DFT results

InAl2NP2 (space group Imm2, #44), +3% biaxial strain in the (001) plane
functional: GGA-PBEsol
volume: 18.5 Å³/atom

Ti3N (space group Cmmm)
functional: r²SCAN
volume: 13.7 Å³/atom